Calculated properties

PbTa₂K₃O₉ (P3̄m1) / DFT-LDA / density of states within about 0.4 eV of the Fermi energy 0.442 states/eV per atom
Pt₄Rh₃Cr₂(001) surface (C2/m), 15.3 Å thick film / vdW-DF-cx (remark: not the ground state) / work function φ 4.6 eV
PdCoRh₂Sc₄(101̄0) surface (R3̄m), 5.2 Å thick film / HISS / theoretical band gap 0.0 eV
Sn₆Ru₄Sc(001) surface (I4̄2m), 9.8 Å thick film / DFT-LDA / work function φ 4.7 eV
VRh (Cmmm), (100) surface, 8.6 Å film / HISS / theoretical band gap 0.0 eV
Al₄Au₃MgSr₂ (P4̄m2), neutral missing Au atom (4-fold site), 30-atom supercell, elemental reference states / r2SCAN+D3(BJ)-ATM / formation energy E_f 2.6 eV
ZnAs2 (P43212), (001) surface, 4.8 Å film / SCAN+rVV10 (remark: doubtful: it includes the strain energy of another functional's geometry) / E_surf 0.5 J/m²
HgTeSe2 (C2/m), neutral Te vacancy, 36-atom cell, from the pure elements / r2SCAN+D3(BJ) (remark: doubtful) / formation energy E_f 1.0 eV